{"compound": "tetragonal V₄Cr₅", "space_group": "#139", "system": "(110)-oriented surface, 6.1 Å film", "method": "LDA", "E_vac − EF [eV]": 5.15}
{"compound": "monoclinic NbMoS₄", "space_group": "#8", "system": "isolated sheet, 2 layers", "method": "rev-vdW-DF2", "E_vac − EF [eV]": 6.27}
{"compound": "hexagonal ScTiIr", "space_group": "#189", "system": "(101̄0)-oriented surface, 3.8 Å film", "method": "r2SCAN", "E_vac − EF [eV]": 2.98}
{"compound": "tetragonal MoNi₂", "space_group": "#139", "system": "(001)-oriented surface, 21.5 Å film", "method": "PBEsol", "E_vac − EF [eV]": 4.34}
{"compound": "MgPd₃Cu₂", "system": "(101̄0)-oriented slab, about 7 Å thick ({211} on the underlying cubic axes), with Ag for the outermost Cu", "method": "HSE06", "remark": "doubtful", "E_vac − EF [eV]": 4.42}
{"compound": "orthorhombic HfTi₂N", "space_group": "#65", "system": "(100)-oriented surface, 6.8 Å film", "method": "r2SCAN", "E_vac − EF [eV]": 4.17}
{"compound": "orthorhombic NbPtSi", "space_group": "#62", "system": "(001)-oriented surface, 7.4 Å film", "method": "HSE12", "E_vac − EF [eV]": 4.53}
{"compound": "Hf3Si2", "system": "(101) film, about 8 Å thick, with Ti for the outermost Hf", "method": "HSE06", "E_vac − EF [eV]": 3.90}